Formula & Space group & Case & Method & Remark & ΔE$_{sub}$ [eV] \\
\hline
MgO$_{6}$Pt$_{3}$ & #65 & sodium substitutional on magnesium, 1-in-6 replacement & PET-OMat-S+D3(BJ) (machine-learned potential) & - & 2.50 \\
A15 AuV$_{3}$ & - & silver substitutional on vanadium, 1-in-24 replacement & PET-OMat-S (machine-learned potential) & - & 1.09 \\
BaSr2Ca3 & P4/mmm & Mg substituting for Sr, 1 in 8 & rev-vdW-DF2 & doubtful: it includes the strain energy of another functional's geometry & 0.03 \\
Al$_{7}$AsP$_{6}$ & #44 & silicon substitutional on aluminum (site 1 of 4), 1-in-14 replacement & hybrid DFT (HSE06) & doubtful: it includes the strain energy of another functional's geometry & 2.14 \\